With LAK on r²SCAN geometries, we obtain for an O atom (bonded to 1 In, 1 Ga and 1 Zn; to 1 In, 2 Ga and 1 Zn without the defect; 2.74 Å from the defect) at an O vacancy (charge +2; the missing O was bonded to 1 Ga and 2 Zn; nearest metals Zn at 2.0 Å, Zn at 2.0 Å, Ga at 2.6 Å, Ga at 2.9 Å and In at 3.7 Å) in amorphous InGaZnO4 (a-InGaZnO4) (remark: such values missed their lab check; a learned potential made the glass; includes a lasting rearrangement of the glass) a ¹⁷O C_Q of 3.83 MHz.